Crystal	Functional	Remark	Reaction energy E_rxn, non-interacting separate adsorbates [eV]
reaction TaCp(CO)4* → Ta(cyclo[CCHCHCHCH])(CO)4* + H* on Si-terminated TaSi2(10-12)	r²SCAN+rVV10//rev-vdW-DF2	this method puts whole depositions too far uphill; the surface itself rearranges	-0.63